First-principles data

Task: estimate the r2SCAN result for NiRhAl2 in No. 123.
Answer: average volume of nickel atoms by Bader partitioning 16.6 Å3, average volume of rhodium atoms by Bader partitioning 22.9 Å3 and average volume of aluminum atoms by Bader partitioning 5.5 Å3

Q: What does r2SCAN give for V12CoSi3 in No. 47?
A: The average volume of vanadium atoms by Bader partitioning is 11.2 Å3, the average volume of cobalt atoms by Bader partitioning is 16.0 Å3 and the average volume of silicon atoms by Bader partitioning is 17.5 Å3.

Task: estimate the r2SCAN result for AlTi4N2S in P-6m2.
Answer: average volume of aluminum atoms by Bader partitioning 22.0 Å3, average volume of titanium atoms by Bader partitioning 9.5 Å3, average volume of nitrogen atoms by Bader partitioning 11.7 Å3 and average volume of sulfur atoms by Bader partitioning 17.8 Å3

Q: What does r2SCAN give for Ti3Ni5 in No. 72?
A: The average volume of titanium atoms by Bader partitioning is 9.5 Å3 and the average volume of nickel atoms by Bader partitioning is 14.1 Å3.